First-principles data

r²SCAN run on Ba-Au-Ga compound BaAu₄Ga₄ [No. 137] finished: interband part of Im ε(ω) at a photon energy of 3 eV = 11, interband part of Im ε(ω) at a photon energy of 5 eV = 4.2